Computed values

[r2SCAN] Mg8ZnIn2 [Immm]: Zn 3d electron count per atom (filled states) = 10, Zn 3d-band center vs. EF (occupied states) = -7.59 eV, In 5s electron count per atom (filled states) = 1.7, In 5s-band center vs. EF (occupied states) = -5.89 eV, In 5p electron count per atom (filled states) = 3.9, In 5p-band center vs. EF (occupied states) = -2.57 eV
[r²SCAN+rVV10] RbIn₂AcI₆ [R3, no. 146]: Rb 4p electron count per atom (filled states) = 6.0, occupied Rb 4p band center relative to the valence band maximum = -10.95 eV, In 5s electron count per atom (filled states) = 1.9, occupied In 5s band center relative to the valence band maximum = -2.85 eV, In 5p electron count per atom (filled states) = 1.0, Ac 6d electron count per atom (filled states) = 1.7
[r²SCAN+rVV10] Na₂TlNbBr₈ [P1̄, no. 2]: Tl 6s electron count per atom (filled states) = 1.9, occupied Tl 6s band center relative to the valence band maximum = -3.81 eV, Tl 6p electron count per atom (filled states) = 0.9, Nb 4d electron count per atom (filled states) = 3.6, Br 4p electron count per atom (filled states) = 5.4, occupied Br 4p band center relative to the valence band maximum = -2.27 eV
[r2SCAN] Y₃Rh₄Ge₄ [Immm, no. 71]: Y 4d electron count per atom (filled states) = 1.9, Y 4d-band center vs. EF (occupied states) = -2.60 eV, Rh 4d electron count per atom (filled states) = 8.4, Rh 4d-band center vs. EF (occupied states) = -2.71 eV, Ge 4s electron count per atom (filled states) = 1.3, Ge 4s-band center vs. EF (occupied states) = -9.32 eV
[r2SCAN] SrSc₂O₄ [Fd3̄m, no. 227]: Sc 3d electron count per atom (filled states) = 1.2, occupied Sc 3d band center relative to the valence band maximum = -2.09 eV, O 2p electron count per atom (filled states) = 5.1, occupied O 2p band center relative to the valence band maximum = -1.57 eV
[r2SCAN] TlCd₃O₄ [Pmn2₁, no. 31]: Tl 6s electron count per atom (filled states) = 1.2, Tl 6s-band center vs. EF (occupied states) = -5.87 eV, Tl 6p electron count per atom (filled states) = 0.9, Tl 6p-band center vs. EF (occupied states) = -4.64 eV, Cd 4d electron count per atom (filled states) = 9.9, Cd 4d-band center vs. EF (occupied states) = -8.40 eV
[r2SCAN] BaAgGa₂Sn [Imm2, no. 44]: Ba 5p electron count per atom (filled states) = 6.0, Ba 5p-band center vs. EF (occupied states) = -13.65 eV, Ag 4d electron count per atom (filled states) = 9.8, Ag 4d-band center vs. EF (occupied states) = -5.16 eV, Ga 4s electron count per atom (filled states) = 1.4, Ga 4s-band center vs. EF (occupied states) = -5.76 eV
[r²SCAN+rVV10] C₁₅H₁₅NO₅ [P1̄, no. 2]: N 2p electron count per atom (filled states) = 3.6, occupied N 2p band center relative to the valence band maximum = -6.78 eV
[r2SCAN] YNi2Sb2 [P4/nmm]: Sb 5p electron count per atom (filled states) = 3.6, Sb 5p-band center vs. EF (occupied states) = -4.18 eV
[r2SCAN] Y3Au2Zn2Si4 [Immm]: Si 3p electron count per atom (filled states) = 3.4, Si 3p-band center vs. EF (occupied states) = -3.57 eV
[r²SCAN+rVV10] In3SbTe2 [Immm]: In 5s electron count per atom (filled states) = 1.4, In 5s-band center vs. EF (occupied states) = -5.03 eV, In 5p electron count per atom (filled states) = 1.6, Sb 5s electron count per atom (filled states) = 1.5, Sb 5s-band center vs. EF (occupied states) = -9.22 eV, Sb 5p electron count per atom (filled states) = 3.5
[r2SCAN] URhGe₂ [Immm, no. 71]: U 6d electron count per atom (filled states) = 2.6, U 6d-band center vs. EF (occupied states) = -3.19 eV, U 5f electron count per atom (filled states) = 2.9, U 5f-band center vs. EF (occupied states) = -0.69 eV, Rh 4d electron count per atom (filled states) = 8.3, Rh 4d-band center vs. EF (occupied states) = -3.08 eV
[r²SCAN+rVV10] RbPbPSe4 [P21/m]: Se 4p electron count per atom (filled states) = 4.6, occupied Se 4p band center relative to the valence band maximum = -1.91 eV
[r²SCAN+rVV10] LaIn₃Te₄ [R3̄m, no. 166]: Te 5s electron count per atom (filled states) = 1.7, Te 5s-band center vs. EF (occupied states) = -11.35 eV, Te 5p electron count per atom (filled states) = 4.3, Te 5p-band center vs. EF (occupied states) = -2.92 eV
[r²SCAN+U] Ca₂Fe₂O₅ [Pbam, no. 55]: Fe 3d electron count per atom (filled states) = 5.7, occupied Fe 3d band center relative to the valence band maximum = -5.27 eV, O 2p electron count per atom (filled states) = 5.3, occupied O 2p band center relative to the valence band maximum = -2.44 eV
[r2SCAN] Mg₃RhAg [Cmcm, no. 63]: Rh 4d electron count per atom (filled states) = 9.0, Rh 4d-band center vs. EF (occupied states) = -2.00 eV, Ag 4d electron count per atom (filled states) = 9.9, Ag 4d-band center vs. EF (occupied states) = -5.58 eV
[r²SCAN+rVV10] C₁₃H₁₁N₃O₇ [P2₁, no. 4]: C 2p electron count per atom (filled states) = 2.6, occupied C 2p band center relative to the valence band maximum = -4.97 eV, H 1s electron count per atom (filled states) = 0.6, occupied H 1s band center relative to the valence band maximum = -6.35 eV, O 2p electron count per atom (filled states) = 4.5, occupied O 2p band center relative to the valence band maximum = -3.76 eV
[r²SCAN+rVV10] RhIrBi6 [C2/m]: Rh 4d electron count per atom (filled states) = 8.4, Rh 4d-band center vs. EF (occupied states) = -2.46 eV, Ir 5d electron count per atom (filled states) = 8.2, Ir 5d-band center vs. EF (occupied states) = -2.59 eV, Bi 6s electron count per atom (filled states) = 1.8, Bi 6s-band center vs. EF (occupied states) = -10.81 eV
[r2SCAN] CaAgBiF6 [P42nm]: Ag 4d electron count per atom (filled states) = 10, occupied Ag 4d band center relative to the valence band maximum = -0.79 eV, Bi 6s electron count per atom (filled states) = 1.9, occupied Bi 6s band center relative to the valence band maximum = -8.31 eV, Bi 6p electron count per atom (filled states) = 0.9, occupied Bi 6p band center relative to the valence band maximum = -5.24 eV
[r2SCAN] La₂PtGa₂ [C2/m, no. 12]: Ga 4s electron count per atom (filled states) = 1.2, Ga 4s-band center vs. EF (occupied states) = -6.19 eV, Ga 4p electron count per atom (filled states) = 2.2, Ga 4p-band center vs. EF (occupied states) = -1.87 eV
[r²SCAN+rVV10] NaAg₂Br₃ [I4/mmm, no. 139]: Ag 4d electron count per atom (filled states) = 9.9, occupied Ag 4d band center relative to the valence band maximum = -2.50 eV, Br 4p electron count per atom (filled states) = 5.6, occupied Br 4p band center relative to the valence band maximum = -2.88 eV
[r²SCAN+rVV10] Ag₃Te₂Se₄ [C2/m, no. 12]: Ag 4d electron count per atom (filled states) = 9.7, Ag 4d-band center vs. EF (occupied states) = -4.03 eV, Te 5s electron count per atom (filled states) = 1.9, Te 5s-band center vs. EF (occupied states) = -11.39 eV, Te 5p electron count per atom (filled states) = 3.7, Te 5p-band center vs. EF (occupied states) = -3.31 eV
[r2SCAN] Y₄Ta₂Ge₃C₃ [C2/c, no. 15]: C 2p electron count per atom (filled states) = 3.3, C 2p-band center vs. EF (occupied states) = -3.15 eV
[r2SCAN] IrGa₂Al [Cmcm, no. 63]: Ir 5d electron count per atom (filled states) = 8.1, Ir 5d-band center vs. EF (occupied states) = -3.34 eV, Ga 4s electron count per atom (filled states) = 1.0, Ga 4s-band center vs. EF (occupied states) = -6.87 eV, Ga 4p electron count per atom (filled states) = 2.1, Ga 4p-band center vs. EF (occupied states) = -4.21 eV